DFT results

TaW3Si8 in Cmmm, #65, (0 1 0) surface plane, 3.9 Å film by PBEsol -> density of states within about 0.2 eV of the Fermi level 1.005 states/eV per atom